Within LDA, monoclinic F$_4$TiZr [Pm] is found to have a calculated band gap E$_g$ of 1.30 eV.
Within AM05, orthorhombic As$_3$GaIn$_3$P [Pmm2] is found to have a calculated band gap E$_g$ of 0.00 eV.
Within sX-LDA, monoclinic Ba$_2$CaS$_4$Sr [P2/m] (uniaxial strain ε = +0.75% along [100]) is found to have a calculated band gap E$_g$ of 2.54 eV.
HfTiSe4 [P2/m] (at 1 GPa) was studied in r2SCAN+D3(BJ)+SOC, where its calculated band gap E$_g$ equals 0.00 eV.
SrCaAuAg [Amm2] was studied in LDA, where its calculated band gap E$_g$ equals 0.00 eV.
cubic Ag$_5$Sr [F$\bar{4}$3m] was studied in mBEEF, where its calculated band gap E$_g$ equals 0.00 eV.
Ag2YGaSe4 [I-4] was studied in HSE06, where its calculated band gap E$_g$ equals 2.22 eV.
Within r2SCAN+rVV10, rhombohedral AlGa$_2$N$_5$Y$_2$ [R$\bar{3}$m] (constrained to the Y$_2$Sc$_2$AlN$_5$ lattice) is found to have a calculated band gap E$_g$ of 1.40 eV.